{"compound": "Cu3VTe3S", "space_group": "R3m", "method": "DFT (r2SCAN)", "mean on site force constant (Cu) [N/m]": 86, "mean on site force constant (V) [N/m]": 257, "mean on site force constant (Te) [N/m]": 138, "mean on site force constant (S) [N/m]": 164}